At the GGA-PBEsol level, cubic Nb6PdPt in Pm-3, no. 200 shows an atomic volume of 16.8 Å3/atom.